Simulation summary

Within DFT-r2SCAN, Cu2CdSnSe2S2 [C2] is found to have a density of 5.28 g/cm³, an energy above competing phases of 16 meV/atom and a cohesive energy of 3.37 eV/atom.
Within r2SCAN+rVV10, KNbS2 (potassium niobium sulfide) [R3m] is found to have a density of 4.10 g/cm³, an energy above competing phases of -23 meV/atom and a cohesive energy of 4.89 eV/atom.
CuTi6NbN8 (copper titanium niobium nitride) [Fm-3m] was studied in DFT-r2SCAN, where its density equals 5.94 g/cm³, its energy above competing phases equals 158 meV/atom, its cohesive energy equals 6.31 eV/atom and its states at Fermi level equals 0.50 per eV per atom.
SrPb(BO3)2 [R-3] was studied in DFT-r2SCAN, where its density equals 5.41 g/cm³, its energy above competing phases equals -12 meV/atom and its cohesive energy equals 5.71 eV/atom.
Within DFT-r2SCAN, Ti5VGe12 (titanium vanadium germanide) [F222] is found to have a density of 6.88 g/cm³, an energy above competing phases of 72 meV/atom, a cohesive energy of 4.49 eV/atom and a states at Fermi level of 0.27 per eV per atom.
Within r2SCAN+rVV10, zinc silicon arsenide [P-4m2] is found to have a density of 4.76 g/cm³, an energy above competing phases of 45 meV/atom and a cohesive energy of 3.38 eV/atom. In the lab, ZnSiAs2 (chalcopyrite, I-42d) shows a density of 4.715 g/cm³ (X-ray).
Within r2SCAN+U, Pb2FeNbO6 (lead iron niobium oxide) [R3] is found to have a density of 8.40 g/cm³ and an energy above competing phases of 29 meV/atom. Experimentally, PbNb0.5Fe0.5O3 (alloy, rhombohedral perovskite, R3m) has a density of 8.47 g/cm³ (ceramic, 298 K, X-ray density, X-ray diffraction).
AuInO2 (gold indium oxide) [R-3m] was studied in DFT-r2SCAN, where its density equals 9.67 g/cm³ and its cohesive energy equals 4.02 eV/atom.
Cu4AlS5 [I-4] was studied in DFT-r2SCAN, where its density equals 4.13 g/cm³, its energy above competing phases equals 7 meV/atom, its cohesive energy equals 3.96 eV/atom and its states at Fermi level equals 0.59 per eV per atom.
Within DFT-r2SCAN, Na2CaTa2Nb2O8 [P2/m] is found to have a density of 7.25 g/cm³, an energy above competing phases of 42 meV/atom and a cohesive energy of 6.35 eV/atom.
CaFeN (calcium iron nitride) [P4/mmm] was studied in DFT-r2SCAN, where its density equals 3.89 g/cm³, its energy above competing phases equals 55 meV/atom, its cohesive energy equals 4.54 eV/atom and its states at Fermi level equals 0.09 per eV per atom.
Ta2V3Si (tantalum vanadium silicide) [P63/mmc] was studied in DFT-r2SCAN, where its density equals 10.32 g/cm³, its energy above competing phases equals 36 meV/atom, its cohesive energy equals 6.14 eV/atom and its states at Fermi level equals 0.90 per eV per atom.
Cd4SeS3 [P-43m] was studied in r2SCAN+rVV10, where its density equals 5.02 g/cm³, its energy above competing phases equals 6 meV/atom and its cohesive energy equals 2.92 eV/atom.
Within DFT-r2SCAN, Cu2SeS [P4/nmm] is found to have a density of 5.30 g/cm³, an energy above competing phases of 126 meV/atom, a cohesive energy of 3.44 eV/atom and a states at Fermi level of 0.79 per eV per atom.
Within DFT-r2SCAN, In4Sn3 intermetallic [R-3m] is found to have a density of 7.16 g/cm³, a cohesive energy of 2.69 eV/atom and a states at Fermi level of 0.49 per eV per atom.
Within DFT-PBEsol, Li5Ga2Al2 intermetallic [P-3m1] is found to have a density of 2.80 g/cm³, an energy above competing phases of -18 meV/atom and a states at Fermi level of 0.16 per eV per atom.